Simulation summary

Q: What does r2SCAN+rVV10 give for the reaction C6H6N* + H2O → aniline + OH* at a full inhibitor layer of aniline (bound by aniline + OH* → C6H6N* + H2O; 4.2 per nm²) on amorphous HfO2 surface bearing 6.7 OH groups per nm² (slab cell with a surface area of 1.19 nm²) (remark: one patch of a glass that a learned potential made)?
A: The zero-point correction to the transition-state energy (relative to the separated reactants) is 0.12 eV.

Task: estimate the transition-state theory on optB88-vdW//r2SCAN+rVV10 result for the reaction [C4H7O2]* + MoO2Cl2 → Cl* + [C4H7O2]MoO2Cl* at a full inhibitor layer of butanoic acid (bound by nPrCOOH → C4H7O2* + ½ H2; 5.6 per nm²) on pristine (100) surface of TiN (1.78 nm² slab cell, gas phase at 10 Pa) (remark: not checked against measurements; from a constrained structure, not a true saddle; the adsorbed precursor is ionized, so this holds only at about one per cell; the constraint may raise the top; with estimated vibrations).
Answer: Arrhenius activation energy of the reaction from the adsorbed state (400 °C) 1.93 eV, log10 of the rate constant of the reaction from the adsorbed state in s⁻¹ (400 °C) -3.9 and log10 of the forward rate per site in s⁻¹, ignoring the reverse reaction (400 °C) -11.1

Q: What does rev-vdW-DF2//r2SCAN+rVV10 give for the reaction Ir(MeCp)(chd) → Ir(MeCp)* + chd (Ir(MeCp)(chd) = (1,3-cyclohexadiene)(methylcyclopentadienyl)iridium) on amorphous SiO2 with 4.1 OH per nm² (1.45 nm² cell) (remark: not checked against measurements; one patch of a glass that a learned potential made; the slab has a lower form)?
A: The reaction energy (from the separated reactants to the separated products) is 3.10 eV and the reaction energy (from the separated reactants to the separated products, with the surface annealed) is 2.60 eV.